Relaxed structures from a DFT study of the etch step *PH2 + *PH → *P + PH3(g) (PH3 forming from PH2 and a neighbouring PH; once the site has reacted with 3 HCl) on bare InP(110)

They can include metastable forms and reference structures, such as a clean host or a free molecule. Learned potentials proposed many of the starting structures, and made any amorphous part.

A slab (Cl2H2In30P30), relaxed in r2SCAN+rVV10 with the first 24 atoms held:
64
Lattice="12.4857 0 0 0 11.7716 0 0 0 22.5" pbc="T T F"
P 2.082 1.655 6
P 6.243 1.657 6.001
P 10.404 1.655 6
P 2.081 7.543 6.002
P 6.243 7.545 6.001
P 10.405 7.543 6.002
In 0 0.414 6.651
In 4.163 0.413 6.651
In 8.323 0.413 6.651
In 0 6.3 6.651
In 4.162 6.301 6.651
In 8.323 6.301 6.651
In 2.083 2.927 8.23
In 6.243 2.928 8.231
In 10.403 2.927 8.23
In 2.08 8.813 8.234
In 6.243 8.815 8.232
In 10.406 8.813 8.234
P 0 4.403 8.308
P 4.162 4.407 8.311
P 8.323 4.407 8.311
P 0 10.293 8.313
P 4.161 10.292 8.313
P 8.325 10.292 8.313
P 6.233 1.434 10.338
In 8.382 5.966 10.345
P 2.071 1.482 10.371
P 10.413 1.48 10.384
In 12.481 5.849 10.415
In 4.129 5.944 10.359
P 2.042 7.404 10.394
P 6.247 7.394 10.385
P 10.455 7.436 10.401
In 0.002 11.741 10.43
In 8.354 11.76 10.407
In 4.115 11.737 10.452
In 6.278 3.197 12.126
P 4.122 4.428 12.411
P 8.425 4.456 12.391
In 2.123 2.833 12.548
P 12.48 4.29 12.456
P 4.138 10.288 12.549
P 8.288 10.294 12.481
In 10.39 2.81 12.58
In 2.068 8.782 12.587
In 6.207 8.796 12.551
In 10.408 8.84 12.581
P 0.013 10.322 12.563
In 12.452 6.202 14.082
In 4.133 6.276 14.125
In 8.311 6.299 14.103
In 0.071 0.43 14.294
Cl 6.524 2.094 14.363
In 8.383 0.095 14.471
P 2.178 1.711 14.815
P 2.023 7.435 14.774
P 6.224 7.5 14.772
P 10.405 7.497 14.768
In 3.845 11.553 14.77
P 10.369 1.604 14.861
P 6.281 11.252 15.9
Cl 2.778 10.267 16.51
H 6.339 10.051 16.641
H 6.32 0.405 16.967

A slab (Cl3H3In30P30), relaxed in r2SCAN+rVV10 with the first 24 atoms held:
66
Lattice="12.4857 0 0 0 11.7716 0 0 0 22.5" pbc="T T F"
P 2.082 1.655 6
P 6.243 1.657 6.001
P 10.404 1.655 6
P 2.081 7.543 6.002
P 6.243 7.545 6.001
P 10.405 7.543 6.002
In 0 0.414 6.651
In 4.163 0.413 6.651
In 8.323 0.413 6.651
In 0 6.3 6.651
In 4.162 6.301 6.651
In 8.323 6.301 6.651
In 2.083 2.927 8.23
In 6.243 2.928 8.231
In 10.403 2.927 8.23
In 2.08 8.813 8.234
In 6.243 8.815 8.232
In 10.406 8.813 8.234
P 0 4.403 8.308
P 4.162 4.407 8.311
P 8.323 4.407 8.311
P 0 10.293 8.313
P 4.161 10.292 8.313
P 8.325 10.292 8.313
P 6.23 1.439 10.343
In 8.39 5.967 10.336
In 8.357 0 10.404
P 2.06 1.484 10.374
P 10.426 1.474 10.377
In 0.005 5.843 10.424
In 4.107 5.933 10.378
P 2.041 7.408 10.395
P 6.241 7.373 10.361
P 10.46 7.43 10.403
In 0.008 11.724 10.436
In 4.106 11.745 10.449
In 6.229 3.195 12.148
P 8.422 4.42 12.354
P 4.102 4.462 12.432
In 6.194 8.873 12.429
P 0.005 4.301 12.476
P 8.306 10.304 12.481
In 2.142 2.828 12.557
In 10.412 2.803 12.568
In 2.1 8.723 12.621
In 10.419 8.838 12.574
P 0.036 10.288 12.558
P 4.119 10.31 12.56
In 8.48 6.202 14.096
In 12.481 6.197 14.13
In 0.08 0.412 14.264
Cl 6.575 2.094 14.358
P 6.186 7.213 14.395
In 8.404 0.126 14.462
In 3.931 5.876 14.558
P 10.399 1.611 14.848
P 2.157 1.71 14.834
P 2.009 7.459 14.832
P 10.433 7.522 14.803
In 3.856 11.591 14.791
H 6.333 8.043 15.531
P 6.307 11.286 15.89
Cl 4.383 4.421 16.386
Cl 2.932 10.218 16.54
H 6.354 10.09 16.643
H 6.349 0.427 16.965

A slab (Cl3H3In30P30), relaxed in r2SCAN+rVV10 with the first 24 atoms held:
66
Lattice="12.4857 0 0 0 11.7716 0 0 0 22.5" pbc="T T F"
P 2.082 1.655 6
P 6.243 1.657 6.001
P 10.404 1.655 6
P 2.081 7.543 6.002
P 6.243 7.545 6.001
P 10.405 7.543 6.002
In 0 0.414 6.651
In 4.163 0.413 6.651
In 8.323 0.413 6.651
In 0 6.3 6.651
In 4.162 6.301 6.651
In 8.323 6.301 6.651
In 2.083 2.927 8.23
In 6.243 2.928 8.231
In 10.403 2.927 8.23
In 2.08 8.813 8.234
In 6.243 8.815 8.232
In 10.406 8.813 8.234
P 0 4.403 8.308
P 4.162 4.407 8.311
P 8.323 4.407 8.311
P 0 10.293 8.313
P 4.161 10.292 8.313
P 8.325 10.292 8.313
P 6.235 1.439 10.331
P 2.056 1.475 10.367
P 10.421 1.484 10.384
In 12.481 5.838 10.428
In 4.117 5.945 10.351
In 8.399 5.95 10.369
P 2.038 7.404 10.4
P 6.251 7.371 10.362
P 10.459 7.429 10.396
In 12.479 11.726 10.436
In 8.361 11.769 10.405
In 4.112 11.75 10.45
In 6.322 3.201 12.123
P 4.115 4.382 12.37
P 8.435 4.489 12.426
In 6.221 8.865 12.43
P 12.476 4.302 12.486
P 8.312 10.309 12.488
In 2.1 2.806 12.552
In 10.371 2.818 12.581
In 2.062 8.788 12.587
In 10.385 8.783 12.597
P 4.133 10.299 12.552
P 12.477 10.295 12.559
In 3.942 6.161 14.106
In 12.415 6.208 14.133
In 0.053 0.412 14.277
Cl 6.424 1.968 14.276
P 6.232 7.211 14.4
In 8.402 0.116 14.485
In 8.505 5.929 14.544
P 2.168 1.683 14.821
P 1.987 7.464 14.812
P 10.413 7.541 14.816
In 3.874 11.561 14.785
P 10.385 1.621 14.866
H 6.073 8.041 15.536
P 6.323 11.245 15.927
Cl 8.219 4.492 16.418
Cl 2.901 10.213 16.533
H 6.409 10.068 16.707
H 6.361 0.412 16.981

A slab (Cl3H3In30P30), relaxed in r2SCAN+rVV10 with the first 24 atoms held:
66
Lattice="12.4857 0 0 0 11.7716 0 0 0 22.5" pbc="T T F"
P 2.082 1.655 6
P 6.243 1.657 6.001
P 10.404 1.655 6
P 2.081 7.543 6.002
P 6.243 7.545 6.001
P 10.405 7.543 6.002
In 0 0.414 6.651
In 4.163 0.413 6.651
In 8.323 0.413 6.651
In 0 6.3 6.651
In 4.162 6.301 6.651
In 8.323 6.301 6.651
In 2.083 2.927 8.23
In 6.243 2.928 8.231
In 10.403 2.927 8.23
In 2.08 8.813 8.234
In 6.243 8.815 8.232
In 10.406 8.813 8.234
P 0 4.403 8.308
P 4.162 4.407 8.311
P 8.323 4.407 8.311
P 0 10.293 8.313
P 4.161 10.292 8.313
P 8.325 10.292 8.313
P 6.243 1.466 10.337
P 6.243 7.338 10.341
In 4.118 0.018 10.4
In 8.367 0.018 10.4
P 2.056 1.511 10.405
P 10.429 1.511 10.405
In 4.096 5.92 10.38
In 8.389 5.921 10.38
P 2.033 7.393 10.385
P 10.453 7.393 10.385
In 0 11.751 10.412
In 0 5.81 10.461
In 6.243 3.262 12.111
In 6.243 8.785 12.429
P 4.178 10.271 12.446
P 8.307 10.271 12.446
P 4.081 4.469 12.453
P 8.405 4.469 12.452
P 0 10.248 12.471
In 2.114 2.843 12.615
In 10.372 2.843 12.615
P 0 4.349 12.598
In 2.094 8.757 12.567
In 10.392 8.757 12.567
In 0 0.32 14.185
Cl 6.244 1.801 14.19
In -0.001 6.32 14.235
In 4.087 0.031 14.449
In 8.397 0.033 14.448
P 6.242 7.202 14.422
In 3.98 5.955 14.547
In 8.505 5.955 14.545
P 2.079 7.585 14.814
P 10.406 7.585 14.815
P 2.119 1.558 14.874
P 10.367 1.558 14.875
H 6.245 8.07 15.539
P 6.241 11.158 15.936
Cl 4.104 4.381 16.329
Cl 8.382 4.382 16.329
H 6.24 9.998 16.745
H 6.241 0.356 16.962

A slab (Cl3H3In30P30), relaxed in r2SCAN+rVV10 with the first 24 atoms held:
66
Lattice="12.4857 0 0 0 11.7716 0 0 0 22.5" pbc="T T F"
P 2.082 1.655 6
P 6.243 1.657 6.001
P 10.404 1.655 6
P 2.081 7.543 6.002
P 6.243 7.545 6.001
P 10.405 7.543 6.002
In 0 0.414 6.651
In 4.163 0.413 6.651
In 8.323 0.413 6.651
In 0 6.3 6.651
In 4.162 6.301 6.651
In 8.323 6.301 6.651
In 2.083 2.927 8.23
In 6.243 2.928 8.231
In 10.403 2.927 8.23
In 2.08 8.813 8.234
In 6.243 8.815 8.232
In 10.406 8.813 8.234
P 0 4.403 8.308
P 4.162 4.407 8.311
P 8.323 4.407 8.311
P 0 10.293 8.313
P 4.161 10.292 8.313
P 8.325 10.292 8.313
In 4.142 0.012 10.408
In 8.352 0.032 10.383
P 2.066 1.497 10.377
P 6.244 1.495 10.388
P 10.429 1.498 10.381
In 0.009 5.845 10.416
In 4.144 5.916 10.38
In 8.338 5.898 10.399
P 2.059 7.392 10.394
P 6.244 7.388 10.383
P 10.43 7.362 10.356
In 0.004 11.745 10.417
In 6.3 3.039 12.421
P 4.136 4.399 12.446
P 8.337 10.262 12.397
In 2.082 2.865 12.549
P 12.475 4.359 12.493
P 8.378 4.453 12.475
In 10.392 8.703 12.525
In 2.076 8.813 12.549
In 6.212 8.864 12.481
P 4.138 10.324 12.476
P 12.455 10.274 12.511
In 10.376 2.867 12.55
In 3.952 6.235 14.145
In 12.441 6.268 14.142
In 0.031 0.421 14.169
In 8.499 5.956 14.548
P 6.244 7.26 14.464
In 8.971 11.517 14.455
P 5.869 1.703 14.59
In 3.879 11.768 14.558
P 2.052 1.698 14.812
P 10.442 1.673 14.834
P 1.997 7.569 14.818
P 10.416 7.567 14.807
H 7.058 1.295 15.239
H 5.514 2.719 15.502
H 6.113 8.159 15.549
Cl 8.119 4.359 16.287
Cl 8.002 10.397 16.285
Cl 4.144 10.243 16.355

A slab (Cl3H3In30P30), relaxed in r2SCAN+rVV10 with the first 24 atoms held:
66
Lattice="12.4857 0 0 0 11.7716 0 0 0 25" pbc="T T F"
P 2.082 1.655 6
P 6.243 1.657 6.001
P 10.404 1.655 6
P 2.081 7.543 6.002
P 6.243 7.545 6.001
P 10.405 7.543 6.002
In 0 0.414 6.651
In 4.163 0.413 6.651
In 8.323 0.413 6.651
In 0 6.3 6.651
In 4.162 6.301 6.651
In 8.323 6.301 6.651
In 2.083 2.927 8.23
In 6.243 2.928 8.231
In 10.403 2.927 8.23
In 2.08 8.813 8.234
In 6.243 8.815 8.232
In 10.406 8.813 8.234
P 0 4.403 8.308
P 4.162 4.407 8.311
P 8.323 4.407 8.311
P 0 10.293 8.313
P 4.161 10.292 8.313
P 8.325 10.292 8.313
P 6.235 1.439 10.331
P 2.056 1.475 10.367
P 10.421 1.484 10.384
In 12.481 5.838 10.428
In 4.117 5.945 10.351
In 8.399 5.95 10.369
P 2.038 7.404 10.4
P 6.251 7.371 10.362
P 10.459 7.429 10.396
In 12.479 11.726 10.436
In 8.361 11.769 10.405
In 4.112 11.75 10.45
In 6.322 3.201 12.123
P 4.115 4.382 12.37
P 8.435 4.489 12.426
In 6.221 8.865 12.43
P 12.476 4.302 12.486
P 8.312 10.309 12.488
In 2.1 2.806 12.552
In 10.371 2.818 12.581
In 2.062 8.788 12.587
In 10.385 8.783 12.597
P 4.133 10.299 12.552
P 12.477 10.295 12.559
In 3.942 6.161 14.106
In 12.415 6.208 14.133
In 0.053 0.412 14.277
Cl 6.424 1.968 14.276
P 6.232 7.211 14.401
In 8.402 0.116 14.485
In 8.505 5.929 14.544
P 2.168 1.683 14.821
P 1.987 7.464 14.812
P 10.413 7.541 14.816
In 3.874 11.561 14.785
P 10.385 1.621 14.866
H 6.073 8.041 15.536
P 6.323 11.245 15.927
Cl 8.219 4.492 16.418
Cl 2.901 10.212 16.533
H 6.409 10.069 16.707
H 6.361 0.412 16.981

A slab (Cl3H3In30P30), relaxed in r2SCAN+rVV10 with the first 24 atoms held:
66
Lattice="12.4857 0 0 0 11.7716 0 0 0 25" pbc="T T F"
P 2.082 1.655 6
P 6.243 1.657 6.001
P 10.404 1.655 6
P 2.081 7.543 6.002
P 6.243 7.545 6.001
P 10.405 7.543 6.002
In 0 0.414 6.651
In 4.163 0.413 6.651
In 8.323 0.413 6.651
In 0 6.3 6.651
In 4.162 6.301 6.651
In 8.323 6.301 6.651
In 2.083 2.927 8.23
In 6.243 2.928 8.231
In 10.403 2.927 8.23
In 2.08 8.813 8.234
In 6.243 8.815 8.232
In 10.406 8.813 8.234
P 0 4.403 8.308
P 4.162 4.407 8.311
P 8.323 4.407 8.311
P 0 10.293 8.313
P 4.161 10.292 8.313
P 8.325 10.292 8.313
P 6.243 1.466 10.337
P 6.243 7.34 10.343
In 4.119 0.018 10.401
In 8.367 0.017 10.401
P 2.057 1.51 10.404
P 10.43 1.509 10.403
In 4.097 5.922 10.38
In 8.389 5.922 10.379
P 2.033 7.392 10.385
P 10.453 7.393 10.384
In 0.001 11.75 10.412
In 0 5.809 10.462
In 6.243 3.263 12.109
P 8.407 4.468 12.448
In 6.243 8.784 12.432
P 4.179 10.27 12.447
P 8.307 10.271 12.448
P 4.081 4.47 12.452
P 0.002 10.247 12.472
In 2.115 2.843 12.615
In 10.373 2.841 12.614
P 0 4.347 12.598
In 2.095 8.756 12.567
In 10.392 8.757 12.567
In 0 0.32 14.186
Cl 6.242 1.804 14.189
In 12.484 6.318 14.233
In 4.087 0.032 14.449
In 8.398 0.034 14.45
P 6.243 7.202 14.424
In 3.98 5.952 14.548
In 8.505 5.952 14.542
P 2.078 7.582 14.813
P 10.406 7.582 14.813
P 2.119 1.559 14.874
P 10.367 1.558 14.874
H 6.249 8.068 15.542
P 6.243 11.17 15.941
Cl 4.104 4.376 16.328
Cl 8.381 4.378 16.324
H 6.242 10.009 16.749
H 6.241 0.369 16.967

A slab (Cl3In30P29), relaxed in r2SCAN+rVV10 with the first 24 atoms held:
62
Lattice="12.4857 0 0 0 11.7716 0 0 0 25" pbc="T T F"
P 2.082 1.655 6
P 6.243 1.657 6.001
P 10.404 1.655 6
P 2.081 7.543 6.002
P 6.243 7.545 6.001
P 10.405 7.543 6.002
In 0 0.414 6.651
In 4.163 0.413 6.651
In 8.323 0.413 6.651
In 0 6.3 6.651
In 4.162 6.301 6.651
In 8.323 6.301 6.651
In 2.083 2.927 8.23
In 6.243 2.928 8.231
In 10.403 2.927 8.23
In 2.08 8.813 8.234
In 6.243 8.815 8.232
In 10.406 8.813 8.234
P 0 4.403 8.308
P 4.162 4.407 8.311
P 8.323 4.407 8.311
P 0 10.293 8.313
P 4.161 10.292 8.313
P 8.325 10.292 8.313
P 6.245 1.45 10.342
P 2.072 1.496 10.376
P 10.414 1.495 10.375
In 0 5.879 10.393
In 4.162 5.912 10.395
In 8.325 5.915 10.392
P 2.07 7.392 10.386
P 6.243 7.414 10.418
P 10.418 7.395 10.387
In 0 11.757 10.414
In 4.13 11.766 10.405
In 8.358 11.762 10.407
In 6.242 3.066 12.27
P 0.001 4.373 12.447
In 2.083 2.883 12.533
In 10.406 2.883 12.53
P 4.132 4.415 12.492
P 8.354 4.412 12.487
In 2.079 8.801 12.549
P 0.002 10.317 12.528
P 4.162 10.292 12.457
P 8.325 10.292 12.46
In 6.243 8.811 12.62
In 10.41 8.804 12.55
In 12.481 6.27 14.1
In -0.001 0.464 14.197
In 4.165 6.326 14.166
In 8.318 6.32 14.158
Cl 6.247 1.419 14.294
In 3.806 11.752 14.479
In 8.676 11.759 14.479
P 2.073 1.737 14.807
P 10.413 1.742 14.805
P 2.057 7.532 14.775
P 6.245 7.539 14.841
P 10.423 7.527 14.775
Cl 4.366 10.541 16.404
Cl 8.138 10.541 16.408

A slab (Cl3In30P29), relaxed in r2SCAN+rVV10 with the first 24 atoms held:
62
Lattice="12.4857 0 0 0 11.7716 0 0 0 25" pbc="T T F"
P 2.082 1.655 6
P 6.243 1.657 6.001
P 10.404 1.655 6
P 2.081 7.543 6.002
P 6.243 7.545 6.001
P 10.405 7.543 6.002
In 0 0.414 6.651
In 4.163 0.413 6.651
In 8.323 0.413 6.651
In 0 6.3 6.651
In 4.162 6.301 6.651
In 8.323 6.301 6.651
In 2.083 2.927 8.23
In 6.243 2.928 8.231
In 10.403 2.927 8.23
In 2.08 8.813 8.234
In 6.243 8.815 8.232
In 10.406 8.813 8.234
P 0 4.403 8.308
P 4.162 4.407 8.311
P 8.323 4.407 8.311
P 0 10.293 8.313
P 4.161 10.292 8.313
P 8.325 10.292 8.313
In 8.345 0.014 10.377
P 2.065 1.507 10.387
P 6.231 1.464 10.351
P 10.415 1.51 10.403
In 0.003 5.865 10.41
In 4.158 5.899 10.408
In 8.339 5.922 10.388
P 2.071 7.381 10.383
P 6.242 7.402 10.397
P 10.428 7.392 10.377
In 4.12 11.77 10.405
In 12.482 11.758 10.409
In 6.289 3.143 12.24
P 8.298 10.214 12.409
P 4.157 10.275 12.444
In 10.403 2.975 12.532
P 0.029 4.404 12.511
P 4.144 4.426 12.528
P 8.372 4.493 12.474
In 2.074 8.783 12.546
P 12.466 10.278 12.491
In 2.099 2.884 12.556
In 6.195 8.728 12.628
In 10.403 8.721 12.583
In 8.725 0.228 14.035
In 0.023 0.408 14.148
Cl 6.358 1.416 14.231
In 4.192 6.336 14.233
In 12.46 6.314 14.192
In 8.303 6.057 14.541
In 3.834 11.723 14.47
P 2.077 1.686 14.818
P 10.458 1.735 14.838
P 6.266 7.55 14.844
P 10.379 7.533 14.807
P 2.071 7.553 14.79
Cl 8.202 4.313 16.19
Cl 4.762 10.739 16.391
